Crystal; Space group; System; observed; Functional; Remark; Result
sodium chromate (Na2CrO4); I-42m; neutral V_Cr defect, 28-atom supercell; -; DD-RSH-CAM; -; "theoretical largest E_g near the Fermi energy 5.627 eV; theoretical E_LUMO − E_HOMO 5.627 eV; net spin magnetic moment per cell 6 μ_B; largest atomic spin magnetic moment 1.341 μ_B"
AlCr; P4/nmm; neutral V_Cr defect, 32-atom cell, Al-rich growth conditions; -; MACE-MPA-0 (machine-learned potential); -; energy of formation 1.65 eV
(1 0 0)-oriented Al6P5Sb surface; C2; thickness t = 5.9 Å; -; HSE06 hybrid DFT; -; theoretical lowest direct bandgap 0.716 eV
(0 1 0)-oriented Fe11Si surface; Cmmm; thickness t = 11.8 Å; -; MACE-MPA-0 (machine-learned potential); -; surface energy 2.50 J/m2
PtZrSe4; C2/m; -; -; HSE06+D3; -; theoretical lowest direct bandgap 1.120 eV
(1 1 0)-oriented TaNaN2 surface; I-42d; thickness t = 3.8 Å; -; HSE06 hybrid DFT; -; "mean NN distance 1.956 angstrom; separation of the film's two opposite outermost atomic planes 2.354 angstrom; closest atom–atom distance 1.776 angstrom"
(0001)-oriented Cu3Ni2Pt surface; R-3m; thickness t = 18.8 Å; -; GGA-PBEsol; -; "average DOS within approximately ±0.2 eV of the Fermi level 0.969 states/eV per atom; degree of spin polarisation around E_F -49.90 %; largest atomic spin magnetic moment 0.498 μ_B"
AgSeSTaO7; Ama2; -; -; r²SCAN+D3(BJ); -; formation energy per atom -1.59 eV per atom
V3Mo3Sb2; R32; (10-10) surface, 8.1 Å film; -; GGA-PBEsol; -; average DOS within approximately ±0.2 eV of the Fermi level 0.929 states/eV per atom
rhombohedral lanthanum aluminate; -; Nb_Al defect, on 1 of 8 sublattice sites; undoped LaAlO3 (perovskite, R-3c): band gap = 5.6 eV; HSEsol; -; "theoretical largest E_g near the Fermi energy 3.668 eV; theoretical E_LUMO − E_HOMO 1.408 eV; net spin magnetic moment per cell 2 μ_B; largest atomic spin magnetic moment 1.320 μ_B"
SrRuRhP2; I-4m2; (100) surface, 3.9 Å film; -; HSE03; doubtful: it includes the strain energy of another functional's geometry; surface energy 1.38 J/m2
Bi2La3Te; P-3m1; neutral Te_i defect, 24-atom supercell; -; DFT-LDA; -; average DOS within approximately ±0.4 eV of the Fermi level 0.411 states/eV per atom
(1 0 0)-oriented KCO2H surface; Cmcm; thickness t = 5.8 Å; -; DFT-LDA; -; ionisation energy 6.70 eV
CdMn2Br6; C2/m; -; -; PBEsol+DMFT; -; "largest long-lived d-shell local moment in the paramagnetic state 4.872 μ_B; largest instantaneous d-shell magnetic moment 4.885 μ_B"
Nb2ZrCN2; P-3m1; Ta_Zr defect, on 1 of 4 sublattice sites; -; r²SCAN+rVV10; -; substitution energy E_sub 1.95 eV
In7As3Sb4; R3m; -; -; GGA-PBEsol; -; "G_H 21.52 GPa; isotropic Young's modulus in the Voigt–Reuss–Hill (VRH) scheme 56.01 GPa; single-crystal elastic constant C11 79.18 GPa; single-crystal elastic constant C12 33.45 GPa; single-crystal elastic constant C13 28.01 GPa"